{"formula": "(0001)-oriented AlN with three-quarters of a monolayer of fluorine atoms, referenced to the topmost aluminum layer", "case": "surface Al atom (bonded to 3 N, and to Cl of the adsorbate; 1.8 Å below the adsorbate-free surface's top heavy atom) beside reacted SiCl4 (split into Cl3Si (on F) and Cl (on Al)), adsorbate coverage of 1.00 per nm²", "xc": "r2SCAN+rVV10", "remark": "the slab has an unscreened polarization field; other products may be lower", "length of the shortest aluminum–nitrogen bond [Å]": 1.87, "d_max(Al–N) [Å]": 1.90, "Al–Cl(ads) bond length [Å]": 2.30}